Relaxed structures from a DFT study of these cases:
- an N vacancy with added 2 F near the interface of Al2O3 on GaN(0001)
- an N vacancy near the interface of Al2O3 on GaN(0001)

They can include metastable forms and reference structures, such as a clean host or a free molecule. Learned potentials proposed many of the starting structures, and made any amorphous part.

A periodic cell (Al52F2Ga75H4N74O79, charge +3), relaxed in r2SCAN:
286
Lattice="11.4785 0 0 -0.4415 11.47 0 -0.3313 -0.3754 23.6772" pbc="T T T"
N 0.787 10.104 0.021
N 8.733 2.488 0.148
N 2.523 4.007 0.063
N 10.9 4.793 0.107
N 0.33 1.704 0.19
N 4.746 6.261 0.171
N 1.662 7.064 0.23
N 6.968 8.554 0.171
N 3.907 9.377 0.173
N 6.541 0.184 0.259
N 10.026 7.851 0.292
N 9.154 10.9 0.286
N 5.6 3.249 0.359
F 7.844 5.515 0.422
Ga 5.134 1.44 0.731
Ga 2.158 2.2 0.702
Ga 2.54 10.641 0.723
Ga 10.484 3.008 0.791
Ga 4.257 4.502 0.8
Ga 1.224 5.236 0.77
Ga 3.443 7.599 0.798
Ga 0.352 8.395 0.82
Ga 5.653 9.858 0.829
Ga 10.969 11.35 0.793
Ga 8.305 0.715 0.876
Ga 7.346 3.546 0.884
Ga 9.799 6.092 0.931
Ga 6.365 6.926 0.909
Ga 8.682 9.111 0.91
N 5.18 1.433 2.725
N 2.112 2.208 2.676
N 10.505 2.98 2.737
N 1.214 5.268 2.723
N 3.43 7.571 2.741
N 2.537 10.628 2.697
N 10.954 11.382 2.738
N 8.29 0.702 2.799
N 7.417 3.737 2.787
N 4.29 4.511 2.763
N 9.62 6.033 2.805
N 6.516 6.802 2.79
N 0.348 8.338 2.757
N 8.722 9.101 2.826
N 5.649 9.86 2.768
Ga 6.511 0.184 3.398
Ga 3.416 0.932 3.362
Ga 0.36 1.697 3.369
Ga 8.758 2.471 3.435
Ga 5.614 3.216 3.375
Ga 2.524 3.978 3.376
Ga 10.957 4.741 3.428
Ga 7.844 5.523 3.41
Ga 4.729 6.289 3.407
Ga 1.665 7.049 3.388
Ga 10.068 7.841 3.433
Ga 6.959 8.603 3.447
Ga 3.861 9.367 3.371
Ga 0.798 10.121 3.4
Ga 9.19 10.896 3.416
N 6.523 0.183 5.339
N 3.42 0.938 5.315
N 0.349 1.695 5.324
N 5.64 3.23 5.321
N 2.533 3.987 5.328
N 7.851 5.528 5.339
N 4.754 6.298 5.338
N 1.661 7.043 5.335
N 3.865 9.36 5.321
N 0.785 10.107 5.343
N 8.749 2.47 5.367
N 10.945 4.75 5.362
N 10.065 7.815 5.363
N 6.969 8.596 5.372
N 9.19 10.885 5.358
Ga 4.305 4.503 5.946
Ga -0.082 -0.081 6.004
Ga 8.292 0.678 5.986
Ga 5.183 1.447 5.961
Ga 2.102 2.203 5.988
Ga 10.52 2.962 6.009
Ga 7.407 3.741 5.972
Ga 1.227 5.268 6.007
Ga 9.617 6.03 5.991
Ga 6.527 6.805 5.974
Ga 3.421 7.578 5.963
Ga 0.351 8.328 6
Ga 8.749 9.102 5.998
Ga 5.627 9.873 5.975
Ga 2.542 10.63 5.982
N 8.301 0.663 7.928
N 5.18 1.445 7.9
N 2.102 2.198 7.94
N 7.423 3.737 7.91
N 4.315 4.51 7.878
N 9.616 6.019 7.929
N 6.545 6.812 7.905
N 3.427 7.572 7.901
N 0.355 8.31 7.944
N 8.773 9.089 7.937
N 5.634 9.877 7.914
N 2.537 10.624 7.925
N -0.065 -0.098 7.954
N 10.531 2.948 7.959
N 1.225 5.259 7.967
Ga 5.641 3.231 8.507
Ga 4.772 6.298 8.498
Ga 6.986 8.613 8.529
Ga 6.519 0.196 8.561
Ga 3.428 0.925 8.592
Ga 8.747 2.447 8.551
Ga 2.578 3.972 8.56
Ga 10.915 4.746 8.598
Ga 7.852 5.526 8.57
Ga 1.684 7.053 8.59
Ga 10.077 7.786 8.601
Ga 3.867 9.357 8.55
Ga 0.796 10.078 8.625
Ga 9.206 10.877 8.594
Ga 0.362 1.662 8.651
N 5.64 3.253 10.419
N 4.787 6.318 10.41
N 6.997 8.663 10.448
N 6.501 0.241 10.497
N 3.404 0.921 10.534
N 8.752 2.442 10.479
N 2.61 3.968 10.51
N 7.825 5.534 10.517
N 10.082 7.752 10.542
N 3.859 9.368 10.477
N 9.233 10.883 10.531
N 0.36 1.63 10.632
N 10.886 4.742 10.559
N 1.706 7.028 10.557
N 0.807 10.014 10.576
Ga 7.399 3.723 11.042
Ga 1.234 5.217 11.013
Ga 4.382 4.555 11.077
Ga 6.513 6.864 11.08
Ga 3.49 7.585 11.103
Ga 8.777 9.11 11.105
Ga 5.636 9.918 11.069
Ga 8.284 0.67 11.181
Ga 5.155 1.517 11.157
Ga 2.134 2.211 11.23
Ga 10.485 2.926 11.151
Ga 2.54 10.61 11.21
Ga 9.544 6.022 11.285
Ga 0.347 8.239 11.27
Ga -0.503 11.274 11.32
H 8.33 0.568 12.714
O 7.326 3.362 12.845
O 1.143 5.041 12.835
O 6.587 7.385 12.83
O 4.81 1.923 12.91
O 4.803 4.788 12.897
O 3.882 7.493 12.892
O 9.08 8.963 12.918
O 5.336 9.986 12.871
O 1.822 2.458 13.057
O 10.4 3.008 13.066
O 9.048 6.144 13.117
O -0.245 10.71 13.096
O 2.553 10.821 13.071
O 0.252 7.863 13.154
Al 5.602 3.299 13.712
Al 8.141 7.674 13.663
Al 0.501 3.616 13.788
Al 5.298 8.375 13.811
Al 8.726 2.898 13.866
Al 4.04 6.053 13.929
Al 0.877 6.396 13.936
Al 4.156 10.879 13.92
Al 10.577 9.195 14.081
Al 1.135 11.145 14.309
Al 2.8 2.396 14.555
O 8.649 1.319 14.716
O -0.266 5.237 14.793
O 2.446 6.202 14.783
O 6.971 8.629 14.842
O 4.096 3.596 14.931
Al 9.375 5.749 14.886
O 5.521 0.464 14.979
O 4.242 9.412 14.961
O 9 4.025 15.144
O 5.1 6.86 15.06
O 9.707 7.647 15.069
O 3.021 0.717 15.18
O 0.4 0.792 15.174
O 6.67 2.962 15.168
O 0.731 9.635 15.233
O 9.439 10.243 15.211
Al 10.129 0.497 15.357
O 1.321 3.162 15.38
Al 7.011 1.17 15.557
O 7.571 5.971 15.587
Al 7.953 9.653 15.935
Al 6.527 7.321 16.113
Al 7.476 4.235 16.195
Al 4.484 0.817 16.456
Al 2.423 6.492 16.537
O 7.23 11.103 16.539
Al 0.558 1.975 16.625
Al -0.126 5.042 16.591
Al 4.3 3.943 16.657
Al 4.082 9.15 16.65
O 10.282 1.429 16.844
O 9.768 5.86 16.896
O 0.748 6.48 16.911
O 2.595 8.219 16.878
Al 1.007 9.149 16.901
Al 9.685 7.659 16.961
O 8.013 8.274 17.057
O 6.105 1.452 17.174
O 3.733 2.34 17.154
O 5.897 4.544 17.17
O 5.363 8.08 17.342
O 3.213 5.173 17.404
O 10.797 8.96 17.432
O 3.96 10.749 17.444
O -0.076 3.552 17.518
O 8.493 3.859 17.712
Al 7.102 0.376 18.049
Al 9.502 2.466 18.015
O 1.479 1.372 18.1
Al 9.085 5.438 18.545
O 1.578 9.87 18.512
O 8.445 1.186 18.751
Al 3.032 2.294 18.766
Al 5.905 4.641 18.933
O 9.755 7.267 18.964
Al 5.1 7.693 19.052
Al 10.251 9.288 19.122
Al 1.501 -0.035 19.245
Al 4.049 10.665 19.335
O 5.873 10.828 19.256
Al 0.2 3.496 19.411
O 4.419 3.537 19.422
O 1.977 3.651 19.369
Al 3.019 5.19 19.358
O 7.495 5.528 19.402
O 4.705 6.029 19.384
O 3.764 8.81 19.45
O 8.658 10.13 19.403
O -0.66 11.025 19.364
O 10.492 2.204 19.515
O 10.611 4.969 19.492
O 1.695 6.598 19.474
O 3.377 0.665 19.587
Al 9.806 0.505 19.687
F 6.714 3.223 19.7
Al 1.963 8.405 19.652
Al -0.171 6.668 19.812
Al 7.073 9.734 19.903
O 6.498 8.124 19.977
O 0.123 8.514 20.1
Al 5.258 2.967 20.995
Al 7.565 5.172 21.129
O 1.599 -0.254 21.157
O 3.068 5.122 21.3
O 3.971 10.639 21.308
O 9.202 0.661 21.425
O 0.476 3.629 21.361
O 2.042 8.642 21.48
O 3.526 2.345 21.565
O 8.788 3.907 21.577
O 5.861 4.742 21.55
O 10.745 6.324 21.56
Al 3.212 0.508 21.65
O 6.461 1.917 21.728
Al 0.482 9.593 21.734
O 7.211 9.748 21.684
Al 2.235 3.637 21.82
O 7.958 6.8 21.811
O 4.83 7.621 21.777
O 9.985 9.244 21.753
Al 8.178 2.127 21.934
Al 10.52 4.531 21.872
Al 6.609 8.052 21.885
Al 4.504 5.867 21.959
Al 3.67 9.011 21.974
Al 9.587 7.512 22.131
Al 8.739 10.485 22.135
H -0.021 1.321 22.845
H 6.224 -0.169 22.913
H 1.332 6.724 22.886
N 3.097 0.533 23.651

A periodic cell (Al52F2Ga75H4N74O79, net moment 1 μB), relaxed in r2SCAN:
286
Lattice="11.4785 0 0 -0.4415 11.47 0 -0.3313 -0.3754 23.6772" pbc="T T T"
N 5.544 3.272 0.024
N 0.777 10.093 0.022
N 8.708 2.483 0.111
N 2.497 4.007 0.067
N 10.904 4.791 0.123
N 6.52 0.188 0.235
N 0.305 1.702 0.185
N 4.727 6.261 0.182
N 1.648 7.06 0.241
N 6.956 8.55 0.158
N 3.893 9.362 0.185
N 10.014 7.842 0.287
N 9.145 10.894 0.278
F 7.836 5.52 0.391
Ga 5.117 1.483 0.678
Ga 2.136 2.195 0.697
Ga 2.528 10.629 0.739
Ga 10.446 3.006 0.787
Ga 7.255 3.544 0.785
Ga 4.265 4.472 0.787
Ga 1.216 5.234 0.797
Ga 3.431 7.585 0.816
Ga 0.334 8.386 0.828
Ga 5.644 9.862 0.823
Ga 10.957 11.346 0.795
Ga 8.286 0.719 0.854
Ga 9.759 6.078 0.927
Ga 6.366 6.911 0.903
Ga 8.668 9.104 0.906
N 5.164 1.45 2.672
N 2.092 2.208 2.67
N 10.48 2.979 2.731
N 7.372 3.731 2.711
N 4.275 4.503 2.742
N 1.199 5.269 2.739
N 2.523 10.625 2.704
N 10.938 11.38 2.737
N 8.271 0.7 2.779
N 9.599 6.029 2.806
N 6.497 6.804 2.79
N 3.412 7.568 2.754
N 0.329 8.337 2.762
N 8.705 9.101 2.821
N 5.633 9.863 2.76
Ga 3.41 0.939 3.349
Ga 6.487 0.196 3.379
Ga 0.34 1.699 3.367
Ga 8.718 2.479 3.406
Ga 5.596 3.217 3.369
Ga 2.517 3.977 3.378
Ga 10.936 4.739 3.429
Ga 7.816 5.505 3.39
Ga 4.712 6.277 3.407
Ga 1.647 7.05 3.402
Ga 10.046 7.836 3.437
Ga 6.941 8.603 3.449
Ga 3.85 9.365 3.379
Ga 0.781 10.12 3.407
Ga 9.168 10.898 3.412
N 6.504 0.185 5.324
N 3.408 0.939 5.306
N 0.332 1.695 5.322
N 8.726 2.472 5.347
N 5.625 3.228 5.315
N 2.52 3.986 5.33
N 7.832 5.521 5.326
N 4.739 6.295 5.34
N 1.647 7.045 5.346
N 3.853 9.359 5.327
N 0.769 10.107 5.347
N 10.929 4.75 5.364
N 10.048 7.815 5.367
N 6.953 8.597 5.373
N 9.171 10.886 5.354
Ga 4.293 4.5 5.948
Ga 11.378 -0.082 6.002
Ga 8.273 0.681 5.98
Ga 5.169 1.446 5.962
Ga 2.088 2.201 5.984
Ga 10.498 2.96 6.001
Ga 7.39 3.739 5.973
Ga 1.213 5.265 6.008
Ga 9.597 6.027 5.987
Ga 6.513 6.801 5.972
Ga 3.412 7.576 5.97
Ga 0.335 8.327 6.005
Ga 8.732 9.103 6.002
Ga 5.615 9.878 5.978
Ga 2.529 10.632 5.981
N 8.281 0.67 7.926
N 5.163 1.451 7.903
N 2.085 2.2 7.94
N 7.403 3.742 7.915
N 4.302 4.513 7.884
N 9.596 6.023 7.929
N 6.53 6.818 7.908
N 3.414 7.578 7.911
N 8.754 9.096 7.942
N 5.619 9.886 7.918
N 2.52 10.629 7.926
N -0.086 -0.095 7.953
N 10.509 2.953 7.952
N 1.207 5.263 7.972
N 0.338 8.315 7.951
Ga 5.622 3.234 8.514
Ga 4.756 6.304 8.499
Ga 6.966 8.621 8.528
Ga 3.851 9.367 8.55
Ga 6.5 0.206 8.568
Ga 3.411 0.93 8.586
Ga 0.339 1.668 8.636
Ga 8.728 2.452 8.551
Ga 2.561 3.977 8.55
Ga 10.896 4.75 8.59
Ga 7.832 5.532 8.569
Ga 1.668 7.059 8.588
Ga 10.057 7.791 8.595
Ga 0.779 10.087 8.621
Ga 9.185 10.886 8.592
N 5.623 3.252 10.437
N 4.775 6.323 10.419
N 6.48 0.254 10.512
N 3.392 0.921 10.536
N 8.737 2.454 10.483
N 2.598 3.973 10.505
N 7.809 5.537 10.526
N 10.065 7.757 10.543
N 6.982 8.67 10.456
N 3.848 9.377 10.485
N 9.211 10.895 10.535
N 0.338 1.634 10.624
N 10.873 4.746 10.562
N 1.696 7.031 10.565
N 0.792 10.022 10.581
Ga 7.388 3.721 11.04
Ga 1.224 5.216 11.001
Ga 10.473 2.929 11.143
Ga 4.372 4.559 11.071
Ga 6.505 6.872 11.074
Ga 3.485 7.592 11.094
Ga 8.769 9.116 11.09
Ga 5.626 9.927 11.067
Ga 8.273 0.674 11.186
Ga 5.133 1.519 11.168
Ga 2.116 2.209 11.189
Ga 2.531 10.61 11.206
Ga 9.534 6.024 11.272
Ga 0.337 8.239 11.252
Ga -0.515 11.275 11.307
H 8.302 0.625 12.72
O 1.139 5.027 12.831
O 6.583 7.392 12.837
O 4.759 1.936 12.945
O 7.316 3.358 12.854
O 4.793 4.787 12.911
O 3.889 7.519 12.893
O 9.076 8.982 12.916
O 5.333 10.01 12.881
O 1.827 2.433 13.024
O 10.407 2.999 13.077
O 9.041 6.152 13.125
O -0.247 10.719 13.104
O 2.554 10.822 13.082
O 0.242 7.856 13.153
Al 8.145 7.688 13.65
Al 5.608 3.301 13.724
Al 0.528 3.589 13.778
Al 5.302 8.4 13.808
Al 8.729 2.896 13.867
Al 4.055 6.077 13.913
Al 0.876 6.387 13.922
Al 4.155 10.906 13.942
Al 10.577 9.204 14.065
Al 1.143 11.128 14.308
Al 2.868 2.369 14.475
O 8.673 1.332 14.752
O -0.255 5.241 14.807
O 2.457 6.197 14.759
O 6.975 8.638 14.844
Al 9.375 5.753 14.888
O 5.549 0.472 15.003
O 4.124 3.572 14.959
O 4.263 9.431 14.979
O 8.984 4.042 15.133
O 5.097 6.87 15.069
O 9.687 7.661 15.064
O 3.071 0.714 15.186
O 0.446 0.772 15.209
O 6.679 2.961 15.18
O 0.744 9.609 15.221
O 9.453 10.266 15.217
O 1.388 3.135 15.336
Al 10.169 0.52 15.375
Al 7.035 1.177 15.579
O 7.557 5.966 15.636
Al 7.964 9.666 15.925
Al 6.53 7.334 16.122
Al 7.467 4.232 16.218
Al 4.509 0.836 16.487
Al 2.459 6.508 16.504
Al 0.639 2.006 16.635
Al -0.097 5.105 16.604
O 7.241 11.101 16.555
Al 4.294 3.937 16.679
Al 4.112 9.165 16.669
O 10.333 1.504 16.83
O 9.786 5.888 16.881
O 0.77 6.571 16.861
O 2.637 8.223 16.859
Al 1.014 9.09 16.881
Al 9.677 7.682 16.95
O 8.013 8.296 17.056
O 6.143 1.459 17.197
O 3.775 2.345 17.243
O 5.894 4.473 17.241
O 3.208 5.187 17.404
O 5.373 8.065 17.357
O 10.796 8.974 17.409
O 0.063 3.611 17.496
O 3.996 10.758 17.466
O 8.538 3.876 17.692
Al 9.501 2.469 18.02
Al 7.118 0.366 18.072
O 1.516 1.4 18.134
Al 9.085 5.47 18.526
O 1.581 9.847 18.483
O 8.481 1.173 18.738
Al 3.185 2.297 18.911
O 9.764 7.299 18.946
Al 5.928 4.517 19.026
Al 5.105 7.636 19.06
Al 10.263 9.292 19.102
Al 1.526 -0.04 19.215
O 7.496 5.643 19.341
O 5.898 10.805 19.267
O -0.642 11.029 19.308
Al 0.258 3.517 19.375
O 2.07 3.675 19.387
O 10.65 5.001 19.41
Al 2.972 5.269 19.383
O 4.688 5.964 19.393
O 3.77 8.782 19.433
O 8.674 10.124 19.388
Al 4.08 10.641 19.367
O 10.525 2.23 19.484
O 1.684 6.616 19.464
O 3.379 0.598 19.607
O 4.634 3.32 19.626
Al 9.848 0.511 19.677
Al 1.966 8.423 19.651
F 7.083 3.42 19.825
Al -0.186 6.681 19.81
Al 7.098 9.706 19.9
O 6.488 8.113 19.977
O 0.129 8.519 20.087
Al 7.584 5.092 21.041
O 1.57 -0.301 21.139
O 0.474 3.66 21.321
O 3.073 5.116 21.317
O 3.96 10.601 21.323
O 9.27 0.642 21.407
Al 5.206 2.91 21.45
O 10.746 6.316 21.544
O 2.041 8.617 21.479
O 6.539 1.791 21.581
O 3.38 2.277 21.578
O 8.851 3.899 21.584
O 5.888 4.761 21.587
Al 3.157 0.45 21.666
O 9.993 9.22 21.745
Al 0.469 9.563 21.746
O 7.242 9.717 21.673
Al 2.203 3.639 21.837
O 7.964 6.761 21.778
O 4.827 7.608 21.766
Al 8.204 2.102 21.886
Al 10.531 4.53 21.913
Al 6.621 8.017 21.88
Al 4.516 5.858 21.985
Al 3.664 8.981 22.002
Al 9.568 7.486 22.13
Al 8.758 10.472 22.131
H -0.052 1.309 22.84
H 6.221 -0.165 22.889
H 1.323 6.713 22.897
N 3.069 0.508 23.648

A periodic cell (Al52F2Ga75H4N74O79, net moment 1 μB), relaxed in r2SCAN:
286
Lattice="11.4785 0 0 -0.4415 11.47 0 -0.3313 -0.3754 23.6772" pbc="T T T"
N 0.793 10.113 0.014
N 8.751 2.412 0.082
N 2.522 4.011 0.053
N 10.915 4.794 0.108
N 6.527 0.208 0.212
N 0.319 1.706 0.182
N 4.76 6.261 0.154
N 1.663 7.064 0.238
N 6.938 8.61 0.158
N 3.894 9.37 0.178
N 10.075 7.876 0.295
N 9.157 10.872 0.269
Ga 5.105 1.475 0.665
Ga 2.143 2.201 0.694
Ga 7.275 3.492 0.695
Ga 2.532 10.64 0.738
Ga 8.309 0.694 0.847
Ga 10.456 3.007 0.786
Ga 4.301 4.465 0.76
Ga 1.239 5.232 0.794
Ga 3.441 7.587 0.814
Ga 0.369 8.416 0.836
Ga 5.639 9.896 0.825
Ga 10.961 11.352 0.792
F 7.989 6.131 0.944
Ga 8.679 9.091 0.911
Ga 9.883 6.131 0.996
Ga 6.317 7.016 0.971
N 7.394 3.767 2.633
N 5.175 1.471 2.653
N 2.102 2.216 2.664
N 10.495 2.991 2.728
N 4.296 4.514 2.716
N 1.225 5.273 2.736
N 3.414 7.58 2.75
N 2.534 10.642 2.701
N 10.943 11.388 2.734
N 8.279 0.711 2.771
N 0.35 8.358 2.77
N 8.709 9.101 2.829
N 5.633 9.891 2.762
N 9.686 6.045 2.878
N 6.445 6.858 2.862
Ga 3.424 0.954 3.347
Ga 5.627 3.242 3.342
Ga 7.838 5.553 3.344
Ga 6.494 0.217 3.378
Ga 0.348 1.705 3.365
Ga 8.723 2.504 3.382
Ga 2.542 3.982 3.37
Ga 4.699 6.287 3.433
Ga 1.654 7.059 3.405
Ga 3.856 9.377 3.381
Ga 0.794 10.138 3.412
Ga 9.172 10.905 3.414
Ga 10.974 4.737 3.459
Ga 10.071 7.859 3.465
Ga 6.938 8.635 3.476
N 6.509 0.198 5.323
N 3.418 0.948 5.303
N 0.338 1.7 5.32
N 8.728 2.486 5.33
N 5.64 3.241 5.293
N 2.532 3.992 5.326
N 7.839 5.534 5.305
N 1.65 7.052 5.349
N 3.858 9.367 5.33
N 10.946 4.749 5.388
N 4.732 6.298 5.361
N 10.055 7.835 5.391
N 6.957 8.618 5.396
N 0.776 10.118 5.352
N 9.173 10.897 5.356
Ga 11.381 -0.075 6.003
Ga 8.276 0.697 5.979
Ga 5.179 1.463 5.957
Ga 2.094 2.208 5.981
Ga 10.499 2.963 6.001
Ga 7.399 3.758 5.963
Ga 4.304 4.501 5.952
Ga 1.226 5.27 6.016
Ga 9.601 6.034 5.982
Ga 6.519 6.809 5.966
Ga 3.412 7.585 5.979
Ga 0.344 8.336 6.016
Ga 8.736 9.117 6.018
Ga 5.616 9.894 5.989
Ga 2.536 10.642 5.982
N 8.279 0.677 7.93
N 5.166 1.459 7.901
N 2.085 2.203 7.94
N 7.402 3.748 7.913
N 4.308 4.513 7.888
N 9.595 6.026 7.93
N 6.532 6.823 7.909
N 3.413 7.583 7.919
N 5.618 9.897 7.93
N 2.521 10.633 7.928
N -0.089 -0.094 7.954
N 10.505 2.954 7.953
N 1.211 5.267 7.978
N 0.34 8.317 7.96
N 8.753 9.103 7.956
Ga 5.626 3.235 8.522
Ga 2.563 3.981 8.548
Ga 4.759 6.308 8.497
Ga 6.963 8.626 8.536
Ga 6.498 0.216 8.58
Ga 3.415 0.933 8.582
Ga 0.335 1.669 8.629
Ga 8.726 2.458 8.555
Ga 10.895 4.752 8.587
Ga 7.831 5.536 8.572
Ga 1.669 7.062 8.597
Ga 10.055 7.793 8.599
Ga 3.851 9.371 8.554
Ga 0.778 10.09 8.622
Ga 9.182 10.891 8.6
N 4.772 6.325 10.417
N 6.468 0.265 10.532
N 3.391 0.916 10.535
N 8.732 2.455 10.491
N 5.619 3.246 10.452
N 2.598 3.973 10.501
N 7.802 5.534 10.534
N 10.057 7.754 10.549
N 6.973 8.672 10.467
N 3.845 9.377 10.487
N 9.203 10.892 10.545
N 0.327 1.627 10.616
N 10.868 4.744 10.562
N 1.692 7.028 10.576
N 0.786 10.018 10.582
Ga 1.219 5.211 11
Ga 10.472 2.927 11.144
Ga 7.384 3.719 11.056
Ga 4.369 4.562 11.067
Ga 6.499 6.872 11.082
Ga 3.483 7.592 11.095
Ga 8.762 9.112 11.101
Ga 5.618 9.933 11.078
Ga 8.268 0.676 11.196
Ga 5.112 1.525 11.192
Ga 2.105 2.204 11.158
Ga 2.524 10.602 11.201
Ga 9.529 6.02 11.277
Ga 0.328 8.234 11.255
Ga -0.521 11.268 11.309
H 8.303 0.624 12.729
O 1.121 4.997 12.829
O 6.575 7.385 12.849
O 7.311 3.331 12.875
O 4.817 4.799 12.9
O 3.895 7.523 12.893
O 9.067 8.96 12.93
O 5.318 10.022 12.889
O 4.68 1.983 12.986
O 1.837 2.401 12.987
O 10.418 2.981 13.087
O 9.029 6.127 13.136
O -0.257 10.689 13.104
O 2.542 10.794 13.075
O 0.215 7.826 13.154
Al 5.619 3.326 13.747
Al 8.137 7.666 13.664
Al 0.565 3.539 13.769
Al 5.294 8.412 13.807
Al 8.747 2.887 13.876
Al 4.061 6.073 13.901
Al 0.856 6.359 13.916
Al 4.131 10.918 13.966
Al 10.57 9.177 14.071
Al 1.141 11.076 14.303
Al 2.97 2.335 14.372
O 2.453 6.185 14.722
O 8.688 1.326 14.762
O -0.259 5.231 14.83
Al 9.367 5.729 14.9
O 6.964 8.627 14.855
O 5.588 0.469 14.994
O 4.143 3.61 14.956
O 4.255 9.435 14.981
O 3.136 0.679 15.146
O 5.074 6.862 15.086
O 9.637 7.625 15.094
O 0.479 0.734 15.201
O 6.66 2.963 15.223
O 8.963 4.028 15.152
O 0.718 9.55 15.218
O 9.458 10.247 15.224
O 1.457 3.087 15.289
Al 10.196 0.5 15.362
Al 7.06 1.172 15.593
O 7.54 5.952 15.68
Al 7.968 9.647 15.929
Al 6.504 7.328 16.128
Al 7.453 4.221 16.262
Al 4.542 0.836 16.479
Al 2.483 6.514 16.451
Al 0.697 2.007 16.593
Al -0.084 5.145 16.623
O 7.266 11.089 16.563
Al 4.31 3.948 16.68
Al 4.105 9.182 16.668
O 10.379 1.513 16.794
O 0.77 6.662 16.788
O 9.776 5.838 16.935
O 2.665 8.207 16.852
Al 0.97 8.933 16.856
Al 9.6 7.62 16.996
O 7.966 8.288 17.084
O 6.17 1.438 17.213
O 3.809 2.344 17.223
O 5.887 4.512 17.323
O 3.17 5.182 17.373
O 5.361 8.088 17.36
O 10.747 8.892 17.422
O 0.142 3.626 17.459
O 4.01 10.768 17.472
O 8.529 3.81 17.723
Al 9.534 2.426 17.997
Al 7.144 0.341 18.081
O 1.551 1.395 18.107
O 1.545 9.801 18.436
Al 9.092 5.353 18.615
O 8.505 1.161 18.741
Al 3.239 2.279 18.892
O 9.674 7.208 18.999
Al 5.814 4.635 19.137
Al 5.07 7.68 19.054
Al 10.275 9.304 19.091
Al 1.545 -0.061 19.16
Al 0.317 3.479 19.336
Al 2.894 5.318 19.336
O 4.593 6.022 19.338
O 5.927 10.761 19.267
O -0.624 11.02 19.263
O 10.586 2.193 19.434
O 2.136 3.667 19.355
O 10.728 4.972 19.387
O 1.642 6.639 19.419
O 3.754 8.816 19.443
O 8.69 10.107 19.363
Al 4.107 10.651 19.368
O 7.509 5.214 19.549
O 3.39 0.581 19.59
O 4.767 3.231 19.595
Al 1.94 8.439 19.635
Al 9.88 0.497 19.664
Al -0.218 6.671 19.81
O 6.514 8.032 19.946
Al 7.129 9.632 19.858
O 0.102 8.501 20.074
O 1.573 -0.311 21.105
O 6.738 2.121 21.29
O 0.53 3.619 21.291
O 5.749 4.785 21.331
Al 7.597 5.011 21.341
O 3.025 5.149 21.284
O 3.978 10.624 21.33
O 9.326 0.609 21.391
O 9.043 3.794 21.371
O 3.397 2.278 21.535
Al 5.208 2.927 21.453
O 10.759 6.297 21.542
O 2.033 8.625 21.462
O 7.259 9.691 21.631
Al 3.145 0.45 21.651
O 4.821 7.629 21.74
O 10.005 9.21 21.742
Al 0.464 9.569 21.746
Al 2.23 3.64 21.829
O 7.972 6.761 21.817
Al 8.358 2.129 21.852
Al 10.601 4.502 21.883
Al 6.623 8.01 21.897
Al 4.472 5.885 21.952
Al 3.657 8.999 21.995
Al 9.591 7.475 22.148
Al 8.767 10.45 22.125
H -0.039 1.311 22.837
H 6.225 -0.206 22.867
H 1.33 6.72 22.895
F 7.409 4.381 22.991
N 3.063 0.511 23.629
N 5.209 2.85 23.62
